Calculated properties

PBE predicts that a bismuth-for-titanium substitution (Bi_{Ti}) (site 2 of 2) in SrPbTi2O6 [P4mm] (12.5% Bi) has a net spin moment of the cell of 0.999 μB and a largest spin moment on one atom of 0.165 μB.
LDA predicts that a neutral magnesium vacancy (V_{Mg}) (next to 4 Se) in ordered Mg0.5Cd0.5Se0.75Te0.25 [P3m1] (32-atom cell) (remark: doubtful: the moment doesn't fit the electron count, so bands are partly filled on this k-mesh) has a net spin moment of the cell of 1.554 μB and a largest spin moment on one atom of 0.157 μB.
r²SCAN+D4 predicts that a neutral indium vacancy (V_{In}) (site 1 of 3) in ordered In0.5Ga0.5As [P3m1] (48-atom cell) (remark: doubtful: the moment doesn't fit the electron count, so bands are partly filled on this k-mesh) has a net spin moment of the cell of 1.13 μB and a largest spin moment on one atom of 0.319 μB.
PBEsol predicts that a gallium-for-silicon substitution (Ga_{Si}) in sinoite (disilicon dinitride oxide) (1 in 12) (remark: doubtful) has a net spin moment of the cell of 0.261 μB and a largest spin moment on one atom of 0.030 μB.